At the HSE06 (relaxed in HSE06) level, interstitial H in amorphous InGaZnO4 (cooled at 270 K/ps) (168-atom sample no. 5, Fermi level at the conduction band minimum, against ½H2) (remark: a learned potential made the glass; the activation energy is too high, to judge by measurements) shows an E_f + E_m (lowest formation energy, long-range migration barrier), q = +1 of 0.14 eV.
At the DD-PBE0 level, H interstitial in amorphous Ga-Zn-O (Ga:Zn = 5:1) (174-atom supercell, sample 6, E_F at the CBM, referenced to ½H₂) (remark: a learned potential made the glass; the activation energy is too high, to judge by measurements) shows an E_f + E_m (lowest formation energy, long-range migration barrier), q = +1 of 1.65 eV.
According to r²SCAN, oxygen vacancy in amorphous In–Ga–Zn–O (In:Ga:Zn = 3:1:2) (168-atom supercell, sample 5, E_F at the CBM, referenced to ½O₂) (remark: a learned potential made the glass; not checked against measurements) has an E_f + E_m (lowest formation energy, long-range migration barrier), q = +2 of 2.75 eV.
According to DD-PBE0, oxygen vacancy in amorphous In–Ga–Zn–O (In:Ga:Zn = 3:1:1) (mean over samples, Fermi level at the conduction band minimum, against ½O₂) (remark: a learned potential made the glass; not checked against measurements) has an E_f + E_m (lowest formation energy, long-range migration barrier), q = +2 of 3.71 eV.